Calculated properties

Formula, System, Method, Remark, NQCC C_Q for ¹⁷O [MHz]
amorphous InGaZnO4 generated with a cooling rate of 3 K/ps, "O atom (bonded to 2 In and 1 Ga at 1.81 to 2.19 Å), defect-free, quenched sample 2", HSE06 on r2SCAN geometries, such values missed their lab check; a learned potential made the glass, 4.59